Formula & System & Functional & Mean Fe-C bond length [Å] & Shortest intermolecular H-H contact [Å] & Shortest intermolecular C-H contact [Å] & Shortest intermolecular C-C contact [Å] \\
\hline
solid Fe(C15H19)2 (C15H19 has SMILES CC(C)c1c[c-](C(C)C)c2ccccc12) & molecular solid, P21/c, 4 f.u. per primitive cell & rev-vdW-DF2 & 2.068 & 1.90 & 2.70 & 3.62 \\